DFT results

reaction MoBr4(g) + 4/3 NH3(g) → Mo(s) + 2/3 N2(g) + 4 HBr(g), per Mo atom deposited by CCSD(T) with measured sublimation enthalpies → ΔHr at 298 K 0.48 eV